We ran r2SCAN with a full core hole on an O atom (neighbours Ga at 1.77 Å (which has 4 O), Zn at 2.03 Å (4 O), In at 2.14 Å (5 O)) in amorphous InGaZnO4 of low density (4.75 g/cm³) (defect-free, quenched sample 3, 1 eV broadening, energy scale calibrated to ZnO's measured peak) (remark: such values missed their lab check; a learned potential made the glass) and found that its O K-edge absorption threshold (taken at a cross-section of 0.25 Mb) is 531.71 eV, its centre of gravity of the oxygen K-edge X-ray absorption spectrum over 528–548 eV is 538.46 eV, its location of the 1st of 3 maxima in the O K-edge absorption cross-section is 533.9 eV, its hν at the 2nd of 3 O K-edge absorption maxima is 536.2 eV and its hν at O K-edge XAS peak 3 of 3 is 543.2 eV.